| Crystal | Space group | System | Theory | Atomic volume [Å^3/atom] |
|---|---|---|---|---|
| Gd₂ZnPtO₆ | P2₁/c, monoclinic | - | PBE+U | 12 |
| O3-LiNiO₂ | - | -0.75% (0001) biaxial strain | PET-OMat-S (machine-learned potential) | 9 |